[HSE06-D3(BJ)//r²SCAN+rVV10 with a ωB97M-V cluster correction] (101)-oriented α-cristobalite SiO2 with 4.9 single surface silanol groups per square nanometer, etch step (*NH)SiF2(CH3) + HCl(g) → *NH2 + SiClF2(CH3)(g) (HCl breaking the last Si-N back bond), lateral cell size: 1.63 nm² (remark: r2SCAN+rVV10 missed its lab check on barriers; a higher saddle may lie on the way; the saddle covers only a later part of the step; the saddle covers only part of the step): reverse activation barrier with respect to the adsorbed final state = 0.57 eV
[DD-r²SCAN] wurtzite GaN, (Sn_Ga + Mn_Ga) complex, total magnetization (μB): 4 for q = +1, 5 for q = 0 (remark: such values missed their lab check): spectral width of the emission at T = 0 K (e⁻ capture, initial q = +1) = 0.50 eV, emission bandwidth at 0 K for hole capture by a center of charge 0 = 0.42 eV
[PBE0-D3(BJ)//ωB97X-D3(BJ)] gas-phase reaction MoH2Cp2 + Si(OH)(CH3)(OSiH3)2 → MoH(OSi(CH3)(OSiH3)2)Cp2 + H2, second reactant: a molecular model of a silanol beside a methyl; surface modeled: a low-k organosilicate (remark: not checked against measurements): molar reaction enthalpy ΔrH at T = 298 K = -0.9 kJ mol⁻¹
[rev-vdW-DF2] clean Ge(100)-p(2×2) with buckled dimers, band of the antisymmetric N-C stretch of CH3 bonded to N (one mode per cell) at the reacting site after the step SiMe3(NMe2) → SiMe3* + NMe2*, slab model with a cell area of 1.3 nm² (remark: not checked against measurements; the product may have lower forms): IR intensity per cell with the field normal to the surface = 2.1 km/mol
[hybrid DFT (HSE06)] HfZrO4 in Pc, N on O's site next to Sr on Hf's site, polar orthorhombic phase, Hf and Zr in alternate (001) planes, charge +2, spin 1/2, on the O site with 2 Hf and 1 Zr at a mean 2.11 Å, about C1 symmetry, nucleus: Hf with 7 O at 2.01 to 2.35 Å and 1 N at 2.65 Å, 2.65 Å from the atom with the most spin: spin density integrated over the atom's Voronoi cell = 0.001 electrons
[PBEsol on HSE06 geometries] theta-Al2O3, (Hf_Al + Ga_Al) complex, charge 0, spin 1/2, on the Al site with 4 O at a mean 1.77 Å and the Al site with 6 O at a mean 1.93 Å, about C1 symmetry, nucleus: O with 2 Al at 1.77 to 1.83 Å and 1 Hf at 2.03 Å, 2.03 Å from the atom with the most spin (remark: this charge is never the stable one): isotropic ¹⁷O hyperfine constant A_iso = -27.6 MHz, axial component of the ¹⁷O hyperfine tensor, (A∥ − A_iso)/2 = -6.36 MHz, eQV_zz/h at the ¹⁷O nucleus = -1.44 MHz, spin density integrated over the atom's Voronoi cell = 0.063 electrons
[G0W0@ωB97X-D3(BJ)//ωB97X-D3(BJ)] gaseous CHF=CH, name: 2-fluorovinyl radical (remark: not checked against measurements): electron binding energy of occupied level 7, numbered downward from the highest with degenerate levels taken together = 18.0 eV, electron binding energy of occupied level 8, numbered downward from the highest with degenerate levels taken together = 18.3 eV, electron binding energy of occupied level 9, numbered downward from the highest with degenerate levels taken together = 20.2 eV, electron binding energy of occupied level 10, numbered downward from the highest with degenerate levels taken together = 20.7 eV, electron binding energy of occupied level 11, numbered downward from the highest with degenerate levels taken together = 24.8 eV, electron binding energy of occupied level 12, numbered downward from the highest with degenerate levels taken together = 25.4 eV
[rev-vdW-DF2//r²SCAN+rVV10] originally bare (010) face of alpha-MoO3 after uptake of 7.0 HCl molecules per square nanometer, removal of one surface atom as H2O(g), in-plane supercell area: 1.29 nm2 (remark: not checked against measurements; a rebuilt layer, which a real surface needn't reach; an upper bound; the slab may be too thin): E_removal (easiest site found, any ligands from the surface) = 0.85 eV